First-principles data

V5Mo2Ir (I4/mmm), 193Ir Mössbauer spectrum
functional: r²SCAN
Ir isomer shift relative to Ir metal: 1.93 mm/s

NbMnIrGa (F-43m), 193Ir Mössbauer spectrum
functional: r²SCAN
Ir isomer shift relative to Ir metal: 0.64 mm/s

Ta4IrC2 (Cmcm), 193Ir Mössbauer spectrum
functional: r²SCAN
Ir isomer shift relative to Ir metal: 1.90 mm/s

Er6IrI10 (P-1), 193Ir Mössbauer spectrum
functional: r2SCAN+rVV10
Ir isomer shift relative to Ir metal: 3.41 mm/s

Ca2IrZn3 (R-3m), 193Ir Mössbauer spectrum
functional: r²SCAN
Ir isomer shift relative to Ir metal: 0.14 mm/s

BiMnIrO6 (P4_2nm), 193Ir Mössbauer spectrum
functional: r²SCAN
Ir isomer shift relative to Ir metal: -0.42 mm/s

HfIrPt (Cmcm), 193Ir Mössbauer spectrum
functional: r²SCAN
Ir isomer shift relative to Ir metal: 0.54 mm/s

Ca2IrCuGa (Imm2), 193Ir Mössbauer spectrum
functional: r²SCAN
Ir isomer shift relative to Ir metal: 1.00 mm/s

Sc2Fe3Ir (P6_3/mmc), 193Ir Mössbauer spectrum
functional: r²SCAN
Ir isomer shift relative to Ir metal: 1.74 mm/s

PuIrIn5 (P4/mmm), 193Ir Mössbauer spectrum
functional: r²SCAN
Ir isomer shift relative to Ir metal: -0.70 mm/s

CaCoIr (Imma), 193Ir Mössbauer spectrum
functional: r²SCAN
Ir isomer shift relative to Ir metal: 1.52 mm/s

NiIrZnIn (F-43m), 193Ir Mössbauer spectrum
functional: r²SCAN
Ir isomer shift relative to Ir metal: -0.69 mm/s
quadrupolar splitting for Ir: 0.00 mm/s

MgTiNiIr (F-43m), 193Ir Mössbauer spectrum
functional: r²SCAN
Ir isomer shift relative to Ir metal: 1.69 mm/s
quadrupolar splitting for Ir: 0.00 mm/s

IrPt (P4/nmm), 193Ir Mössbauer spectrum
functional: r²SCAN
Ir isomer shift relative to Ir metal: -0.10 mm/s

ZrTi3Ir4 (P4/mmm), 193Ir Mössbauer spectrum
functional: r²SCAN
Ir isomer shift relative to Ir metal: 1.24 mm/s

BaIr2P2 (I4/mmm), 193Ir Mössbauer spectrum
functional: r²SCAN
Ir isomer shift relative to Ir metal: -0.47 mm/s

MgNi2IrC (P4/mmm), 193Ir Mössbauer spectrum
functional: r²SCAN
Ir isomer shift relative to Ir metal: 0.02 mm/s

Hf3NiIr2ZnAl2 (Amm2), 193Ir Mössbauer spectrum
functional: r²SCAN
Ir isomer shift relative to Ir metal: 1.84 mm/s

FeIrAs6 (C2/m), 193Ir Mössbauer spectrum
functional: r²SCAN
Ir isomer shift relative to Ir metal: -0.03 mm/s

PaCo2Ir (P4/mmm), 193Ir Mössbauer spectrum
functional: r²SCAN
Ir isomer shift relative to Ir metal: 1.46 mm/s

Gd2OsIrP2O2 (P-4m2), 193Ir Mössbauer spectrum
functional: r²SCAN
Ir isomer shift relative to Ir metal: -0.44 mm/s

Sc2RuIrGa4 (Amm2), 193Ir Mössbauer spectrum
functional: r²SCAN
Ir isomer shift relative to Ir metal: 0.59 mm/s

La5Ir4Sn10 (P4/mbm), 193Ir Mössbauer spectrum
functional: r²SCAN
Ir isomer shift relative to Ir metal: -0.56 mm/s

Ba6Sr8Ir (R-3), 193Ir Mössbauer spectrum
functional: r²SCAN
Ir isomer shift relative to Ir metal: 2.85 mm/s